Computed values

r2SCAN+rVV10 gives Na3ErBi2Se6 (C2/m) an electron mass (along b) of 0.32 m_e, an electron mass (along a) of 0.32 m_e and an electron mass (normal to the ab plane) of 10 m_e.
r²SCAN gives Sr₂La₆Cu₃TiO₁₆ (Cmmm, orthorhombic) an electron mass (along a) of 0.70 m_e.
r2SCAN+rVV10 predicts that RbK₂MgBr₅ (Immm, orthorhombic) has an electron mass (along a) of 0.35 m_e, an electron mass (along c) of 0.37 m_e and an electron mass (along b) of 0.40 m_e.
r2SCAN+rVV10 gives C₁₂H₁₁N₃O (P2₁, monoclinic) an electron mass (along b) of 4.4 m_e and an electron mass (at 2° from a) of 4.6 m_e.
r2SCAN+rVV10 predicts that C₇H₂₄NNaO₅S₂ (P1̄, triclinic) has an electron mass (at 2° from [110]) of 0.91 m_e and an electron mass (at 17° from [1−10]) of 3.2 m_e.
r2SCAN+rVV10 predicts that FrK₂TaPo₄ (I4̄2m, tetragonal) has an electron mass (in the ab plane) of 1.1 m_e and an electron mass (along c) of 0.61 m_e.
r2SCAN+U+rVV10 predicts that Ti2IBr2Cl (Pmn21) has an electron mass (along b) of 3.1 m_e and an electron mass (along a) of 4.5 m_e.
r2SCAN+rVV10 predicts that CuVO(SeO₃)₂ (P2₁/c, monoclinic) has an electron mass (along c) of 4.8 m_e.